DFT results

Crystal, System, Functional, Remark, log10[r(nitrided Si)/r(SiOCH)] at 150 °C
"Si(100)-(2×1), with one NH2 and one H on each dimer, and every NH2 on the same side of the row versus methylated amorphous SiO2 (a model of SiOCH), with 2.8 Si-CH3 and 1.4 OH per nm²", "initial uptake of tricarbonyl(2,3-dimethylbutadiene)ruthenium with no inhibitor, gas-phase precursor at a pressure of 10 Pa", transition-state theory on ωB97M-V//r2SCAN+rVV10 (no better than guessing on published processes), "r2SCAN+rVV10 missed its lab check on sticking probabilities; first steps on ideal surfaces, not a film's selectivity; one patch of a glass that a learned potential made; the slab may have a lower form; this approach missed its lab check on selectivity; uptake on SiOCH may be too low", -4.0